Calculated properties

crystal & space group & system & functional & result \\
\hline
Ca$_2$MnFeSi$_2$ & P-4m2 & +6.75% shear deformation between [001] and [100] & SevenNet-0 (machine-learned potential) & strain energy per atom 8.472 meV/atom; shear stress 2.034 GPa \\
3C-SiC & F-43m & -1% uniaxial strain along [001] & DFT (PBE) & strain energy per atom 1.065 meV/atom; uniaxial stress σ (positive in tension) -3.130 GPa \\
MnCo & Pm-3m & -3% equibiaxial strain in (111) & MEAM (force field) & strain energy per atom 21.86 meV/atom; avg. in-plane stress (+ = tension) -10.49 GPa \\
InFeO3 & R32 & -1.5% uniaxial strain along [0001] & SevenNet-0 (machine-learned potential) & strain energy per atom 1.213 meV/atom; uniaxial stress σ (positive in tension) -2.150 GPa \\
NaCl-type LaAs & - & +1.5% equibiaxial strain in (001) & SevenNet-l3i5 (machine-learned potential) & strain energy per atom 6.151 meV/atom; avg. in-plane stress (+ = tension) 2.146 GPa \\
MnFe$_2$ & C2/m & +1.5% equibiaxial strain in (001) & MEAM (force field) & strain energy per atom 2.344 meV/atom; avg. in-plane stress (+ = tension) 1.901 GPa \\
WTeMo2O12 & P4 & -2.25% biaxial strain in the (100) plane & DFT (PBEsol) & strain energy per atom 13.61 meV/atom; avg. in-plane stress (+ = tension) -7.753 GPa \\
Y$_4$AsO$_4$Cl & P2/m & -0.5% strain applied along the [010] axis & r2SCAN meta-GGA & strain energy per atom 0.228 meV/atom; uniaxial stress σ (positive in tension) -0.744 GPa \\
cubic KTaO$_3$ & - & -1.5% strain applied along the [110] axis & DFT (PBEsol) & strain energy per atom 2.733 meV/atom; uniaxial stress σ (positive in tension) -4.375 GPa \\
MgPb2S2Se & Immm & -3.6% biaxial strain in the (001) plane & PET-MAD-S 1.6 (machine-learned potential) & strain energy per atom 21.73 meV/atom; avg. in-plane stress (+ = tension) -4.142 GPa \\
tetragonal LaVO4 & I41/amd & +1% biaxial strain in the (100) plane & DFT (PBEsol) & strain energy per atom 2.383 meV/atom; avg. in-plane stress (+ = tension) 2.745 GPa \\
HgZn$_2$O$_3$ & R3 & +1.2% equibiaxial strain in (0001) & vdW-DF-C09 & strain energy per atom 1.509 meV/atom; avg. in-plane stress (+ = tension) 1.429 GPa \\